First-principles data

Within DFT-PBEsol, CdZn₃Se₂Te₂ [Cm] (+3.6% biaxial strain in the (001) plane) is found to have a softest optical mode frequency at q = 0 (negative if unstable) of 40.10 cm⁻¹.
GeSi₇ [R3] was studied in DFT-PBEsol, where its volume per atom equals 18 Å3/atom.